[r²SCAN] NiAgAl2 (space group P4/mmm, tetragonal): real part of the dielectric function at 633 nm = -3.8, imaginary permittivity ε″ at 633 nm = 19